compound & space group & system & functional & remark & result \\
\hline
adsorbed MoF$_{3}$ on Si-terminated tetragonal MoSi$_{2}$(112) & - & - & RPBE//rev-vdW-DF2 & the same calculation in rev-vdW-DF2 missed its lab check on binding energies & harmonic free energy of adsorption at 10 Pa (200 °C) -0.92 eV; harmonic free energy of adsorption at 10 Pa (300 °C) -0.63 eV; harmonic free energy of adsorption at 10 Pa (400 °C) -0.35 eV \\
Ta (tantalum) & Im-3m, cubic & under hydrostatic tension & DFT-r2SCAN & past the first instability in r2SCAN & distance between the Ta-Ta neighbours that the load stretches most (at 20% mean linear strain) 3.432 Å; distance between the Ta-Ta neighbours that the load stretches most (at 22% mean linear strain) 3.490 Å \\
the aqueous cleavage of the Si-Si bond of SiH2(OH)-Si(GeH3)3 (a cluster model of SiGe) by HF & - & 3 further explicit waters, etchant at 1 mol/L, associative path & r2SCAN-D4/SMD//B3LYP-D4 & this method missed its lab check & Gibbs energy of the reactant complex relative to the separated reactants (25 °C) 17.6 kJ/mol; Gibbs energy of the first transition state relative to the separated reactants (Si-F forms and 2 H transfers, 25 °C) 51.3 kJ/mol; Gibbs energy of the first intermediate relative to the separated reactants (adduct, 25 °C) 44.4 kJ/mol; Gibbs energy of the second transition state relative to the separated reactants (Si-Si breaks, 25 °C) 65.2 kJ/mol; Gibbs energy of the second intermediate relative to the separated reactants (with the bond broken and a new group on the center, 25 °C) 49.7 kJ/mol; Gibbs energy of the third transition state relative to the separated reactants (2 H transfers, 25 °C) 41.4 kJ/mol \\
low quartz (silica) & - & aluminum–carbon defect pair (AlSi–CO), q = +1, point group C1 & HSE06 at r2SCAN's lattice & - & bond length C-O (at the defect) 1.277 Å \\
InGaZnO$_{4}$ (IGZO) & P2/m, monoclinic & fluorine–nitrogen defect pair (FO–NO), cation-ordered cell, minimum-energy defect configuration for every charge state & DFT-r2SCAN & its two charges lie on unlike sites or axes; not checked against measurements & transition level above valence band (+1/0) 0.67 eV; pressure coefficient of the transition level's height above the valence band (+1/0) -22 meV/GPa; pressure coefficient of the transition level's depth below the conduction band (+1/0) 42 meV/GPa \\
a single Sn adatom on W(110) & - & unreacted with the surface & r2SCAN+rVV10 & this method missed its lab check & binding energy against the free atom (positive if bound) 4.69 eV \\
amorphous In-Ga-O with In:Ga = 1:5 & - & O atom (bonded to 3 Ga; 2.38 Å from the defect) at interstitial H (charge -1; as H on metal; nearest metals Ga at 1.5 Å, Ga at 2.8 Å, Ga at 3.1 Å, Ga at 3.3 Å and In at 3.4 Å) & DFT-r2SCAN & not checked against measurements; a learned potential made the glass; usually not the lowest form at this charge; without the cell's charged background, about 0.2 eV higher per unit of positive charge; with the core hole its sign may differ & initial-state O 1s binding-energy shift (relative to its element's mean in the defect-free film) 0.14 eV; initial-state O 1s binding-energy shift (relative to the same atom without the defect) -0.06 eV \\
vacancy-compensated Pbcn-HfO$_{2}$ containing 3.12 at.% Al and 3.12 at.% Sc on a cation basis with 1.56% of its O sites empty & - & zero stress, one Hf$_{30}$AlScO$_{63}$ special quasirandom structure (SQS) & DFT-r2SCAN & not checked against measurements & shortest edge of the pseudocubic cell 4.902 Å; middle edge of the pseudocubic cell 5.210 Å; longest edge of the pseudocubic cell 5.717 Å \\
amorphous Si3N4 & - & one N2 molecule, at one cell's lowest site, centred 2.43 Å from the nearest atom of the undisturbed glass, closest contact N to Si 2.16 Å & rev-vdW-DF2 on r2SCAN+rVV10 geometries & not checked against measurements; a learned potential made the glass; for the intact gas, which may also react with the glass & solution energy (from the free gas, negative if bound) 1.29 eV \\
HCO adsorbed on Ru(10-15) precovered with 0.6 cymene per nm² & - & 1.69 nm² cell, cymene: p-cymene & rev-vdW-DF2 & this method missed its lab check on clean surfaces; the search may have missed a lower arrangement of the layer; the clean surface's cell may differ in width & change in adsorption energy from the clean surface (positive if weaker) -0.01 eV \\
Ti + Co system (two neutral atoms in free space) & - & lowest state identified, atoms colliding head-on, vs. initial relative kinetic energy & scalar-relativistic CCSD(T) & not checked against measurements & distance of closest approach (at 30 eV) 1.098 Å; distance of closest approach (at 100 eV) 0.886 Å; distance of closest approach (at 300 eV) 0.692 Å; distance of closest approach (at 1000 eV) 0.509 Å; distance of closest approach (at 3000 eV) 0.3449 Å \\
substitutional chlorine impurity (Cl_O) in an amorphous oxide of In and Ga in the atomic ratio 3:1 & - & site: O, original coordination: 4 In (2.15, 2.16, 2.17, 2.21 Å) & HSE06 (relaxed in HSE06) & a learned potential made the glass; not checked against measurements; one site in one model & transition level below conduction band (+1/-1) -0.73 eV \\
layered hexagonal polymorph of Al$_{0.67}$Sc$_{0.33}$N (kept unbuckled) with beryllium on 12.5% of the metal sites and 4.17% of the nitrogen sites vacant for charge balance & - & zero stress, one Al$_{26}$Sc$_{16}$Be$_{6}$N$_{46}$ special quasirandom structure (SQS) & r2SCAN+rVV10 & - & effective coordination number of N 4.2; mean bond length of N 1.969 Å \\
gas-phase dissociation Ta(NtBu)H⁻ → Ta(NtBu) + H⁻ & - & - & ωB97M-V//ωB97X-D3(BJ) & not checked against measurements & dissociation energy at 0 K 2.84 eV \\
gaseous Hf(OtBu)4 & - & name: tetrakis(tert-butoxo)hafnium & PBE0-D3(BJ)//ωB97X-D3(BJ) & not checked against measurements & vertical ionization energy 8.61 eV; adiabatic ionization energy 8.34 eV \\
gas-phase dissociative electron attachment e⁻ + CuMe → Cu⁻ + CH3 & - & - & B2GP-PLYP-D3(BJ)//ωB97X-D3(BJ) & not checked against measurements & thermochemical threshold energy at 0 K 1.32 eV \\
gaseous B(CO) & - & name: carbonylboron & ωB97X-D3(BJ) & - & Hirshfeld charge on the B atom 0.08 e; Hirshfeld charge on the carbonyl ligand -0.08 e; Hirshfeld spin population on the B atom 1.99; Hirshfeld spin population on the carbonyl ligand 1.01 \\
Mo (molybdenum) & Im-3m, cubic & Ti_Mo-C_i pair, 108-site supercell, pair separation 3.52 Å, 2 common host neighbors, C coordinated by 6 Mo & DFT-r2SCAN & - & shortest C-Mo distance 1.95 Å \\
a single Cu adatom on Cu(100) with a quarter monolayer of I & - & - & r2SCAN+rVV10 & this method missed its lab check on metal adatoms; the added element's arrangement is assumed & adsorption energy from the free atom (negative if bound) -3.409 eV \\
zinc-blende BP & F-43m & Ni on B's site & r2SCAN with HSE06 band edges & less sure for a partly filled d or f shell; a charge may not be stable; this method missed its lab check & transition level above valence band (-1/-2) 1.94 eV; transition level below conduction band (-1/-2) 0.02 eV \\
gas-phase ion-pair formation e⁻ + CoCl2(tmeda) → CoCl2⁻ + tmeda⁺ + e⁻ & - & tmeda: tetramethylethylenediamine & PBE0-D3(BJ)//ωB97X-D3(BJ) & not checked against measurements & thermochemical threshold energy at 0 K 6.62 eV \\
gas-phase dissociative ionization e⁻ + SiMe2Cl → SiMe2 + Cl⁺ + 2 e⁻ & - & - & CCSD(T)//ωB97X-D3(BJ) & not checked against measurements & thermochemical threshold energy at 0 K 16.62 eV \\
monoclinic hafnia & - & nitrogen on the oxygen site (NO), charge 0, spin 1/2, on the O site with 3 Hf at a mean 2.08 Å, about C1 symmetry, nucleus: O with 3 Hf at 2.04 to 2.14 Å, 2.8 Å from the atom with the most spin & r2SCAN on HSE06 geometries & this charge is never the stable one & quadrupole coupling eQVzz/h of ¹⁷O -0.61 MHz; net spin on the atom (in its Voronoi cell) 0.035 electrons \\
gaseous MoO2MeCl⁻ & - & doublet, anion of: chloro(methyl)dioxomolybdenum & ωB97X-D3(BJ) & - & Hirshfeld charge on the Mo atom 0.64 e; Hirshfeld charge on each O atom -0.49 e; Hirshfeld charge on the methyl ligand -0.28 e; Hirshfeld charge on the Cl atom -0.38 e; Hirshfeld spin population on the Mo atom 0.81; Hirshfeld spin population on each O atom 0.03 \\